At the PBEsol ΔSCF on r2SCAN+rVV10 geometries level, an F atom (in C5HCuF6O2; bonded to C; one of 6 alike) of the adsorbed product of the step O-H* + Cu(hfac)2 → O-Cu(hfac)* + Hhfac on α-cristobalite SiO2(101) with 4.9 single silanols per nm² (coverage 0.61 per nm²) (remark: not checked against measurements; the product may have lower forms) shows a F 1s core-electron binding energy shift (ΔCEBE) relative to F bound to H in an isolated HF molecule of -0.21 eV. At the r2SCAN on HSE06 geometries level, substitutional manganese on the magnesium site (Mn_Mg) in magnesium oxide (charge 0, spin 5/2, about Oh symmetry, nucleus: O with 5 Mg at 2.06 to 2.11 Å and 1 Mn at 2.16 Å, 2.16 Å from the atom with the most spin, mean of 6 alike) (remark: in a test radical the isotropic part was over 25% off the all-electron value) shows a Fermi contact hyperfine coupling a_iso of ¹⁷O of -10.1 MHz and a ¹⁷O dipolar hyperfine coupling T (A∥ = a_iso + 2T) of -1.25 MHz. According to r2SCAN with a full core hole, an O atom (neighbours Ga at 1.89 Å (which has 5 O), Ga at 1.89 Å (5 O), In at 2.17 Å (6 O)) in amorphous InGaO_x (In/Ga = 1/1) (pristine, quenched model 8, 1 eV broadening, energies calibrated against the measured ZnO peak) (remark: such values missed their lab check; a learned potential made the glass) has an oxygen K-edge XAS onset (0.25 Mb cross-section threshold) of 531.79 eV, an O K-edge XAS centroid (528–548 eV) of 538.92 eV, an oxygen K-edge absorption peak energy (1st of 3 peaks) of 533.4 eV, an energy of the 2nd of 3 peaks in the O K-edge XANES of 536.9 eV and an energy position of peak 3 of 3 in the O K-edge absorption spectrum of 541.2 eV. At the HSE06 hybrid DFT level, interstitial platinum (Pt_i) in rutile magnesium fluoride (chemical potentials referenced to the elemental phases) (remark: a lower state may be missing; a hybrid suits this metal reservoir poorly; not checked against measurements) shows an E_form at the VBM (q = 0) of 7.21 eV and an E_form at the VBM (q = -2) of 22.28 eV. At the r2SCAN+rVV10 level, the reaction In* + 3 F* + 2 NMe3(g) → In vacancy + InF3(NMe3)2(g) at a top In atom (originally bonded to 3 O and 3 F) on fluorinated bixbyite In2O3(111) with 3.4 F/nm² (surface area of 1.78 nm² per cell) (remark: not checked against measurements) shows a ΔE_rxn per atom removed (overall reaction) of 3.42 eV. According to HSE06 hybrid DFT, the germanium–silicon complex (Ge_La–Si_La) in A-lanthanum oxide (charge +1, spin 1/2, about C1 symmetry, nucleus: La with 7 O at 2.31 to 3.01 Å, 4.88 Å from the atom with the most spin) (remark: this charge is never the stable one) has a spin density integrated over the atom's Voronoi cell of 0.004 electrons, a l = 1 component of the spin population in the atom's PAW sphere of 0.001 electrons and a d-orbital spin population in the atom's PAW sphere of 0.001 electrons. According to RPBE on r2SCAN+rVV10 geometries, a shorted capacitor of polar (Pca21) Hf0.5Zr0.5O2 (001) between Nb(110) electrodes (8 cation planes thick, ordered alloy, bcc Nb strained to fit the film, abrupt single-domain model, polarization counted from cubic fluorite) (remark: the same calculation in HSE06 missed its lab check) has a conduction-band offset from the electrode Fermi level (P toward the interface) of 0.89 eV. According to rev-vdW-DF2, the reaction CH3OH* → CH3O* + H* on Ru(0001) precovered with 2.9 TMM per nm² (1.02 nm² cell, tmm: trimethylenemethane) (remark: this method missed its lab check on clean surfaces' barriers; it binds differently on the clean surface) has a coverage-induced shift of the transition-state energy from its clean-surface value, both relative to the gas phase of 0.58 eV. At the ωB97X-D3(BJ) level, the reactant complex for gas-phase oxidative addition of HF to RhCl(CO) to give RhHClF(CO) (triplet electronic state) shows a scissile F–H bond distance of 0.96 Å, a F-H Mayer bond order (bond broken by the reaction) of 0.85, a Rh–F separation for the bond created by the reaction of 2.56 Å, a MBO(Rh–F) for the bond formed during the reaction of 0.15, a Rh–H separation for the bond created by the reaction of 2.51 Å and a MBO(Rh–H) for the bond formed during the reaction of 0.00. At the r2SCAN on HSE06 geometries level, substitutional vanadium in diamond (carbon) (charge 0, spin 1/2, about D2d symmetry, nucleus: C with 4 C at 1.51 to 1.56 Å, 2.56 Å from the atom with the most spin, mean of 4 alike) shows a spin density integrated over the atom's Voronoi cell of 0.001 electrons. At the r2SCAN + one-dimensional multiphonon theory with HSE06 coupling level, the hafnium–vacancy complex (Hf_In–V_Ga) in monoclinic IGZO (#10) (ordered cation arrangement, In site with 6 O at 2.19 Å on average, magnetization 0 μB in charge state +2, 1 μB in charge state +1, metastable geometry in both charge states +2 and +1) (remark: the same atoms are lower as another defect; the spin is unsure; may be a broken-symmetry spin state; such values missed their lab check badly, and real capture can be far faster) shows a direct MPE hole capture cross section at 300 K (initial charge +1) of 8.7e-20 cm². At the RPBE on rescaled r2SCAN geometries level, B trapped at a vacancy of Mo in tetragonal molybdenum disilicide (#139) (B coordinated by 4 Si and 3 Mo, vacancy formation energy included, B referenced to α-rhombohedral boron and removed Mo to elemental Mo) (remark: not checked against measurements; vacancy energies converge slowly with the cell's size in this crystal) shows an E_sol (no ZPE) of 5.02 eV. At the r2SCAN+rVV10 level, the reaction Hf* + F* + H(Me2amd)(g) → Hf(Me2amd)* + HF(g) (Me2amd = N,N'-dimethylacetamidinate) at a top Hf atom (originally bonded to 6 F) on HfF4(-111) (1.78 nm² cell) (remark: not checked against measurements) shows a ΔE of ligand uptake of -0.58 eV. At the r2SCAN+rVV10 level, nonpolar orthorhombic Pbcn ZrO2 co-doped with 6.25% Y on the cation sublattice and 3.12% Cl on the anion sublattice (unstressed, disorder represented by a single Zr30Y2O62Cl2 quasirandom cell) shows an effective CN of Y of 5.7, a mean bond distance of Y to its bonded neighbours of 2.241 Å, an effective CN of Zr of 5.6, a mean bond distance of Zr to its bonded neighbours of 2.097 Å, an effective CN of O of 2.9 and a mean bond distance of O to its bonded neighbours of 2.103 Å. According to r2SCAN+rVV10 + harmonic transition-state theory on rescaled r2SCAN geometries and vibrations, nitrogen diffusing interstitially in hexagonal tungsten carbide (#187) (resting configuration: N substituting for C, displaced C atom pushed off its site, maximum-diffusivity direction, near-isotropic, P_NH3 = P_H2 = 1 bar, dilute solution assumed, no compound formed) (remark: not checked against measurements; a lower path may have been missed) has a log₁₀[Φ/(atoms m⁻¹ s⁻¹)] at 100 °C of -70.1, a log₁₀[Φ/(atoms m⁻¹ s⁻¹)] at 400 °C of -28.0 and a log₁₀[Φ/(atoms m⁻¹ s⁻¹)] at 800 °C of -8.3. At the RPBE//rev-vdW-DF2 level, NH2NH adsorbed on Mo(110) already carrying 4.5 N(CH3)2 adsorbates per square nanometre (in-plane cell area 1.12 nm²) (remark: the same calculation in rev-vdW-DF2 missed its lab check on clean surfaces; the layer rearranges into a higher form than its reference, and a lower one may exist) shows a formation energy ΔEf with respect to gaseous NH3 and H2 of 1.53 eV and an E_ads − E_ads(clean surface), positive if weaker of 0.97 eV. According to RPBE-D3//r2SCAN+rVV10, GaEt3 adsorbed on bare Cu2O(111) (coverage 0.81 × 10¹⁴ cm⁻², molecular state) (remark: not checked against measurements; partly dissociated, with a bond stretched by over 18%; at best metastable, as a reacted form is lower in r2SCAN+rVV10) has an adsorption energy (negative if bound) of -2.14 eV. According to PBEsol on HSE06 geometries, the beryllium–vacancy complex (Be_Ga–V_As) in gallium arsenide (charge -1, spin 1/2, about Cs symmetry, nucleus: Ga with 4 As at 2.45 to 2.46 Å, 4.13 Å from the atom with the most spin, mean of 2 alike) (remark: this charge is never the stable one; the isotropic part lacks core polarization) has a gallium-69 contact hyperfine constant of 161 MHz and an axial hyperfine coupling constant b of ⁶⁹Ga (with A∥ = a + 2b) of 5.15 MHz. According to PBEsol on HSE06 geometries, the fluorine–fluorine complex (F_O–F_O) in zircon-type hafnium silicate (charge +1, spin 1/2, about C2 symmetry, nucleus: Hf with 8 O at 2.11 to 2.31 Å, 5.52 Å from the atom with the most spin, mean of 2 alike) (remark: this charge is never the stable one; the isotropic part lacks core polarization) has a ¹⁷⁷Hf isotropic hyperfine parameter a_iso of 3.33 MHz and a ¹⁷⁷Hf dipolar HFC A_dip (A∥ = A_iso + 2A_dip) of 0.15 MHz. According to r2SCAN meta-GGA, a near-interface C dangling bond backed by three Si, SiO2 on the polar faces of 4H-SiC, model 4 (in the 4H-SiC, 0.9 Å away from interface 2 with SiO2, C face (000-1)) (remark: one site in one model; the same calculation in HSE06 failed its lab check) has an Et − Ev (0/-1), 4H-SiC of 1.31 eV. According to HSE06 hybrid DFT, the zinc–zinc complex (Zn_Ga–Zn_Ga) in gallium nitride (charge -1, spin 1/2, about Cs symmetry, nucleus: Ga with 4 N at 1.93 to 1.95 Å, 1.93 Å from the atom with the most spin) (remark: the isotropic part lacks core polarization) has a smallest-magnitude principal value of the ⁶⁹Ga hyperfine tensor of -82.3 MHz, a ⁶⁹Ga principal hyperfine coupling constant (second largest in magnitude) of -83.2 MHz and a ⁶⁹Ga A-tensor eigenvalue of largest magnitude of -87.9 MHz. At the rev-vdW-DF2 level, the band of the symmetric Si-C stretch of CH3 bonded to Si (mixed with the Al-O stretch of O bonded to Al and Si; one mode per cell) at the reacting site after the step O-H* + SiMe3(NMe2) → O-SiMe3* + HNMe2 on a-Al2O3 terminated by OH at an areal density of 7.2 nm⁻² (in-plane cell area of 1.1 nm²) (remark: one small patch, and a learned potential made the glass; the product may have lower forms) shows a mean bond distance of the stretching bonds of 1.884 Å. At the DFT-LDA level, Ba/Nb co-substituted HfO2 (monoclinic, P21/c) with cation fractions of 3.12% and 6.25%, respectively (unstressed, disorder represented by a single Hf29Nb2BaO64 quasirandom cell) (remark: not checked against measurements) shows an energy referenced to the polar Pca21 structure of -40.5 meV per formula unit. At the ωB97M-V/SMD//B3LYP-D4 with no outer waters level, aqueous [Cu(HO2)(H2O2)(O2)(H2O)] (square planar, triplet, ligand bound by 2 O and 1 OH, protonated at O ×2 and coordinated O; ligand, in any protonation state: peroxide) (remark: a ligand is largely a radical, so the oxidation state is only formal) shows an integrated spin density on Cu of 0.59. According to rev-vdW-DF2, an ordered monolayer of the carboxylic acid C13H26O2 (R-COOH → RCOO* + ½ H2, R = dodecyl) on bare Ir(111) (3.93 molecules per nm², 1 per cell) (remark: this kind of calculation missed its lab check; such tilts were far too large) has a cant angle of the chains from the surface normal of 48 degrees. At the ωB97M-V/SMD//B3LYP-D4 level, the eighth transition state in the aqueous cleavage of the Si-N bond of Si(NH2)3-N(SiH3)2 (a cluster model of silicon nitride) by HF with H3PO4 (3 further explicit waters, etchant at 1 mol/L, its parts already together, associative path; at this point: Si-F forms) shows a Wiberg bond index (WBI) for the Si-N bond to the departing group of 0.72, an IAO-derived charge of the silicon center of 1.75 e, an intrinsic atomic orbital (IAO) charge of the departing nitrogen of -1.34 e and a Wiberg bond index of the forming Si–F bond of 0.10. At the LAK on r2SCAN geometries level, an In atom (neighbours O at 2.09, 2.11, 2.16, 2.16 and 2.44 Å; nearest metal Ga at 3.24 Å; 2.3 Å from the defect) at an O vacancy with one H 3.4 Å away (charge 0; as H on metal; the missing O was bonded to 2 In and 2 Ga; the metals nearest to the vacant site are In at 2.2 Å, In at 2.3 Å, Zn at 2.4 Å, In at 2.7 Å and Ga at 3.2 Å) in amorphous In-Ga-Zn oxide (In:Ga:Zn = 2:3:1) (remark: not checked against measurements; a learned potential made the glass; the isotropic part lacks core polarization; this form is never the stable one in HSE06) shows a Fermi contact term for ¹¹⁵In of 1347 MHz, a ¹¹⁵In A-tensor principal value (smallest by absolute value) of 1321 MHz, a ¹¹⁵In hyperfine coupling tensor principal component (intermediate in magnitude) of 1322 MHz and a largest-magnitude principal value of the ¹¹⁵In hyperfine tensor of 1398 MHz. At the HSE06 hybrid DFT level, substitutional gold on the tin site (Au_Sn) in rutile tin dioxide (charge -1, spin 1, about D2h symmetry, nucleus: Sn with 6 O at 2.02 to 2.08 Å, 3.73 Å from the atom with the most spin, mean of 4 alike) (remark: the ground state is unsure) shows a spin density integrated over the atom's Voronoi cell of 0.003 electrons, a site-projected net spin of s character (PAW sphere) of 0.002 electrons, a l = 1 component of the spin population in the atom's PAW sphere of 0.002 electrons, a d-orbital spin population in the atom's PAW sphere of 0.002 electrons and a f-electron spin density integrated over the atomic PAW sphere of 0.001 electrons. According to r2SCAN meta-GGA, an O vacancy with added NH near the interface of Al2O3 on GaN(0001) (interface 1, GaN (0001) (Ga face)/amorphous Al2O3, d = 0.8 Å into the Al2O3) (remark: one site in one model; one charge is only metastable; the glass itself may hold the carrier; the same calculation in HSE06 missed its lab check) has a +1/0 CTL relative to the GaN VBM of -0.68 eV. According to r2SCAN meta-GGA, a Zn atom (bonded to 5 O; 3.77 Å from the defect) at interstitial H (charge +1; as a hydroxyl; nearest metals Zn at 2.5 Å, In at 2.5 Å, In at 2.8 Å, In at 2.9 Å and Ga at 2.9 Å) in amorphous InGaZnO_x (In/Ga/Zn molar ratio 3/1/2) (remark: not checked against measurements; a learned potential made the glass; without the cell's charged background, about 0.2 eV higher per unit of positive charge; with the core hole its sign may differ) has an initial-state ΔBE(Zn 1s) vs. the Zn mean in the defect-free film of 0.01 eV and an initial-state chemical shift of the Zn 1s XPS binding energy from the same atom's defect-free value of 0.17 eV. At the optB86b-vdW on r2SCAN geometries level, Rh on Al's site in PtAl2 (Fm-3m) (remark: not checked against measurements) shows a solution energy of Rh relative to bulk Rh and bulk Al of 1.35 eV. According to HSE06 hybrid DFT, Cl interstitial in amorphous In-Ga-O (In:Ga = 2:1) (at a site where it is a chloride anion at net charge -1, Cl bound to In neighbors at 2.49 and 2.86 Å, electron chemical potential at the CBM, μ_Cl = ½μ(Cl2)) (remark: a learned potential made the glass; not checked against measurements; one site in one model) has a defect formation energy, q = -1 of -0.53 eV.